Simulation summary

Formula, Symmetry, System, Method, Remark, Result
stepped Ru(10-15) with one Ru atom at a depth of 2.3 Å replaced by Sb, -, -, BEEF-vdW on rescaled rev-vdW-DF2 geometries, the same calculation in rev-vdW-DF2 missed its lab check on pure metals, formation energy of substitutional Sb at the Ru site relative to SbH3(g) − 3/2 H2(g) and Ru(s) -0.79 eV; energy of the impurity at this site relative to the same kind of site 3.9 Å deep (negative means more stable here) -0.19 eV
N on O's site in amorphous In2O3, -, "charge +1, as N bonded to an O, with O bonded to In at 2.18 Å, In at 2.23 Å, In at 2.59 Å, and N bonded to In at 2.08 Å, In at 2.13 Å, In at 2.33 Å", DFT (r2SCAN), a learned potential made the glass, bond length d(O-N) 1.525 Å; highest harmonic wavenumber of the defect with the host atoms frozen 755 cm⁻¹; Bader charge q_Bader of that O -0.86 e; Bader charge q_Bader of that N -0.91 e
amorphous SiO2 film surface with an areal OH density of 4.1/nm², -, "HfCl4 adsorbed on a full inhibitor layer of acetic acid (bound by AcOH + OH* → C2H3O2* + H2O; 3.4 per nm²), 1.45 nm² of surface per supercell", r2SCAN+rVV10, one patch of a glass that a learned potential made; the slab has a lower form, shortest distance from the molecule's Hf to an inhibitor's O 2.26 Å; vertical distance of the precursor's Hf above the undisturbed layer's highest heavy atom -0.5 Å; Q_Bader(adsorbate) -0.06 e
"amorphous Si3N4, surface groups: 4.3 NH2/nm² + 4.3 NH/nm²", -, "Mo(C6H6)2 adsorbed on a full inhibitor layer of acetic acid (bound by AcOH + NH2* → C2H3O2* + NH3; 4.3 per nm²), 1.16 nm² of surface per supercell", r2SCAN+rVV10, one patch of a glass that a learned potential made; the slab has a lower form, shortest distance from the molecule's H to an inhibitor's O 2.49 Å; vertical distance of the precursor's Mo above the undisturbed layer's highest heavy atom 1.7 Å; Q_Bader(adsorbate) 0.02 e
zinc-blende ZnSe, #216, "Cr atom occupying a Zn lattice site, under the most favourable growth conditions for the dopant, Δμ_Cr = 0 eV and Δμ_Zn = -0.23 eV relative to the elemental phases", r2SCAN with HSE06 band edges, not checked against measurements, energy of formation for net charge +2 with the electron chemical potential at the VBM 0.04 eV; energy of formation for net charge +1 with the electron chemical potential at the VBM 0.08 eV; energy of formation for net charge 0 with the electron chemical potential at the VBM 0.90 eV; energy of formation for net charge -1 with the electron chemical potential at the VBM 2.93 eV; defect formation energy at mid-gap 0.90 eV
XeF2 on the clean rutile SnO2(110) surface, -, "coverage 0.78 per nm², reacted: split into XeF (on O) and F (on Sn), 1 Xe-F bond opened", r2SCAN+rVV10, not checked against measurements; depends on the slab's thickness; other products may be lower, reactive adsorption energy E_ads vs. gas-phase adsorbate (more negative = stronger binding) -2.24 eV
pristine Si(001)(2×1), -, "band of the antisymmetric deformation of SiH3 bonded to Ge (2 modes per cell) at the reacting site after the step SiH4(g) → SiH3* + H* (at neighbouring atoms of two dimers in one row (bare Ge and bare Ge)), computational cell 2.4 nm² in area", rev-vdW-DF2, not checked against measurements; the product may have lower forms, "infrared intensity I⊥ (per cell, field perpendicular to the surface plane) 1.2 km/mol"
indium-doped wurtzite AlN (16.7% of cation sites), -, "(0001) layer under equibiaxial strain of -2%, one Al40In8N48 special quasi-random cell, domain-wall-free polarity inversion through the h-BN-like layered structure", DFT-PBEsol, not checked against measurements, "ferroelectric switching barrier 628.6 meV per formula unit; total energy change on polarization reversal with the dopant configuration frozen 0.3 meV per formula unit; spontaneous polarisation along c, taken as half the switched charge 139.5 μC/cm²"
wurtzite zinc monoxide, -, "Mn atom occupying a Zn lattice site, charge +1, spin 2, about Cs symmetry, nucleus: O with 1 Mn at 1.89 Å and 3 Zn at 2.00 to 2.06 Å, 1.89 Å from the atom with the most spin, mean of 2 alike", r2SCAN on HSE06 geometries, -, electric quadrupole interaction constant eQV_zz/h of O-17 -1.79 MHz; net unpaired spin inside the atomic Voronoi polyhedron 0.060 electrons
Cu at the Σ5 (310)[001] symmetric tilt grain boundary in bcc Mo, -, "Mo-site substitution, solute areal density 3.19 nm⁻²", r2SCAN + Landauer transport, this method missed its lab check on pure metals' clean boundaries; the solute changed the boundary's structure; may not be converged, segregation-induced change in GB specific resistance 0.216 fΩ m²; ASR (area-specific resistance) 0.884 fΩ m²; average probability of electron reflection 52.0 %; ballistic Landauer conductance per unit area 0.5886 ×10¹⁵ S/m²
ligand-exchange pathway from GeCl4 + Zn(C2H5)2 to GeCl3CH2CH3 + Zn(C2H5)Cl in the gas phase, -, -, PW6B95-D3(BJ)//ωB97X-D3(BJ), not checked against measurements, activation enthalpy ΔH‡ at 298 K for the singlet pathway from isolated reactants 53.2 kJ mol⁻¹
CH2NCH/ε-TaN(10-11) (N-terminated surface), -, -, r2SCAN+rVV10//rev-vdW-DF2, the same calculation in rev-vdW-DF2 missed its lab check, "ΔE_form with CH4, NH3 and H2 gases as the energy reference 0.65 eV"
Mo2OsB2, Pnnm, "r2SCAN structure, axes c < a < b", HSE06 + Boltzmann transport with a constant relaxation time, the same calculation in r2SCAN missed its lab check on Hall coefficients for a constant mean free path, "low-field Hall coefficient R0 for H ∥ a at T = 295 K -2.10 ×10⁻¹⁰ m³/C; ordinary Hall coefficient R0 at 295 K in a weak field parallel to b (negative for electron-like carriers) -0.661 ×10⁻¹⁰ m³/C; normal Hall coefficient at 295 K in a weak magnetic field parallel to c (negative for n-type conduction) 0.298 ×10⁻¹⁰ m³/C; ordinary RH at 295 K (low-field limit, directional average, negative if electron-like) -0.820 ×10⁻¹⁰ m³/C"
Hf2Ag, I4/mmm, -, r2SCAN + Boltzmann transport with electron-phonon scattering, this method missed its lab check on Hall coefficients for a constant mean free path, "low-field Hall coefficient R0 for H ∥ a at T = 295 K 9.92 ×10⁻¹⁰ m³/C; normal Hall coefficient at 295 K in a weak magnetic field parallel to c (negative for n-type conduction) 3.00 ×10⁻¹⁰ m³/C; ordinary RH at 295 K (low-field limit, directional average, negative if electron-like) 7.61 ×10⁻¹⁰ m³/C; phonon-limited μH at 295 K (from directional averages) 42 cm² V⁻¹ s⁻¹"
a-InGaZnO4 model prepared by cooling at 270 K/ps, -, "O atom (bonded to 1 In and 2 Ga; 3.56 Å from the defect) at interstitial H (charge +1; as a hydroxyl; nearest metals Zn at 2.6 Å, Zn at 2.6 Å, Zn at 2.7 Å, In at 2.9 Å and Ga at 3.1 Å)", DFT (r2SCAN), "not checked against measurements; a learned potential made the glass; without the cell's charged background, about 0.2 eV higher per unit of positive charge; with the core hole its sign may differ", "initial-state ΔBE(O 1s) vs. the O mean in the defect-free film -0.14 eV; O 1s binding energy shift in the initial-state approximation, relative to the same atom without the defect 0.06 eV"
Mg at the Σ7 (321)[-111] symmetric tilt grain boundary in fcc Cu, -, one solute atom per 0.96 nm², DFT-PBEsol, only its sign in r2SCAN was checked against measurements, "change in Griffith work of interfacial separation per solute atom (Rice-Wang, negative if embrittling), solute at the energetically preferred site on either fracture surface -0.27 eV"
gas-phase reaction Mn(thd)2 → Mn(thd) + thd, -, "thd: 2,2,6,6-tetramethyl-3,5-heptanedionato", a collision-limit estimate on ωB97M-V//PBE0-D3(BJ), not checked against measurements, "log10(k∞,max/s⁻¹) at 200 °C -29.1; log10(k∞,max/s⁻¹) at 300 °C -20.2; log10(k∞,max/s⁻¹) at 400 °C -14.0"
first transition state in the aqueous cleavage of the Si-F bond of Si(OH)F2-F by water, -, "3 further explicit waters, in pure water, associative path; at this point: Si-O forms", ωB97M-V/SMD//B3LYP-D4, -, Wiberg bond index (WBI) for the Si-F bond to the departing group 0.64; central Si atomic charge (IAO) 2.08 e; intrinsic atomic orbital (IAO) charge of the departing fluorine -0.58 e; Si-O WBO (bond being formed) 0.14
vitreous Al2O3, -, "reaction Al-O + HBr → Al-Br + H-O of one molecule with one Al-O bond, one bond chosen for a low-lying TS, d(Al–O) = 1.77 Å, ∠Al–O–Al = 91° and 138° from this bond, 4 O on the attacked Al, 3 Al on the leaving O", r2SCAN+rVV10, this method missed its lab check on reaction energies; a learned potential made the glass; other bonds change too; the search is unsure in glasses with a metal; the molecule falls apart with no barrier; the attacked bond doesn't fully break, E(product) − E(empty glass) − E(free molecule) 0.17 eV
amorphous gallium-zinc oxide (1:2 Ga:Zn), -, "O atom (bonded to 4 Zn; 3.62 Å from the defect) at interstitial H (charge -1; as H on metal; nearest metals Zn at 1.6 Å, Zn at 1.7 Å, Zn at 2.9 Å, Ga at 3.0 Å and Zn at 3.2 Å)", DFT (r2SCAN), "not checked against measurements; a learned potential made the glass; usually not the lowest form at this charge; without the cell's charged background, about 0.2 eV higher per unit of positive charge; with the core hole its sign may differ", "initial-state ΔBE(O 1s) vs. the O mean in the defect-free film 0.17 eV; O 1s binding energy shift in the initial-state approximation, relative to the same atom without the defect -0.04 eV"
hexagonal gallium mononitride, #186, "wurtzite-type, uniaxial tension along [0001] superimposed on a constant 8 GPa hydrostatic pressure, other stresses relaxed, stress and strain excluding the hydrostatic preload", DFT (r2SCAN), -, dilatation at 1% applied strain in tension 0.6 %; dilatation at 2.5% applied strain in tension 1.4 %; dilatation at 5% applied strain in tension 3.0 %; dilatation at 7.5% applied strain in tension 4.7 %; dilatation at 10% applied strain in tension 6.6 %; dilatation at 12.5% applied strain in tension 8.6 %
single Ru adatom on the Ta(110) surface alloy with 25 at.% Ti in the outermost layer, -, -, r2SCAN+rVV10, this method missed its lab check on metal adatoms; the slab's magnetism may be an artefact; the added element's arrangement is assumed, Eb of the adatom relative to the free atom (negative = bound) -6.933 eV
the gas-phase dissociation TeCl⁺ → Te + Cl⁺, -, -, ωB97M-V//ωB97X-D3(BJ), not checked against measurements, ΔE_diss(0 K) 6.76 eV
amorphous phase of In-Ga-Zn-O with 2:1:2 cation stoichiometry, -, "Zn atom (with a share of the trapped electrons; neighbours O at 1.96, 1.99 and 2.08 Å; nearest metal Zn at 2.46 Å; 2.44 Å from the defect) at interstitial H (charge -1; as a hydroxyl; nearest metals Ga at 2.4 Å, Zn at 2.4 Å, Zn at 2.6 Å, Zn at 2.7 Å and Zn at 2.9 Å)", r2SCAN ΔSCF, "not checked against measurements; a learned potential made the glass; metals trap two of the electrons, and in HSE06 such forms are almost never as stable as charge +1; includes a lasting rearrangement of the glass; without the cell's charged background, about 0.2 eV higher per unit of positive charge", Zn 2p XPS binding energy shift vs. the mean over Zn atoms in the defect-free film 0.25 eV